Computed values

PET-MAD-S 1.6 (machine-learned potential) gives NaZn₃Al intermetallic in P6/mmm a B0 of 57 GPa.
r2SCAN gives the cobalt germanide Co₃Ge₂ in P-6m2 (remark: doubtful) a B0 of 155 GPa.
PET-MAD-S 1.6 (machine-learned potential) predicts that Ga₅N₄As in I-4m2 has a B0 of 149 GPa.
PBE gives InGaSc2N4 in P-42m a B0 of 139 GPa.
PET-OMAD-S (machine-learned potential) predicts that ScGaAl6N8 in Pm has a B0 of 187 GPa.
SevenNet-l3i5 (machine-learned potential) gives Si₇C in P-43m a B0 of 106 GPa.
rVV10 predicts that ordered W₀.₇₅Mo₀.₂₅Se₂ in P-6m2 has a B0 of 51 GPa.
rev-vdW-DF2 predicts that germanane (germanium monohydride) in P-3m1 (keeping the SiH lattice) has a B0 of 29 GPa.
PET-OMAD-S (machine-learned potential) predicts that NbSiC₂ in P3m1 has a B0 of 197 GPa.
PBE gives AgNbO3 in Fd-3m a B0 of 119 GPa.
EAM (force field) predicts that TiWAl₆ intermetallic in P4/mmm (remark: doubtful: it relaxed to a cell whose proportions differ from the given one's by over 8%) has a B0 of 83 GPa.
PET-MAD-S 1.6+D3(BJ) (machine-learned potential) predicts that Sn₂Ge₂SSe₇ in Cm has a B0 of 38 GPa.
As measured, ZnS (phase not stated) has a bulk modulus of 80.41 GPa (273 K). MACE-MPA-0 (machine-learned potential) predicts that 4H-ZnS in P63mc (started as P63mc) has a B0 of 70 GPa.
In the lab, unstrained TiN (cubic, Fm-3m) shows a bulk modulus of 325 GPa. AM05 predicts that titanium(III) nitride in Fm-3m (keeping the ZrN lattice) has a B0 of 89 GPa.
MACE-MPA-0 (machine-learned potential) gives GdLiOS in P4/nmm a B0 of 73 GPa.
PET-OMAD-S (machine-learned potential) gives the tantalum boride Ta₄B₃ in R3m a B0 of 220 GPa.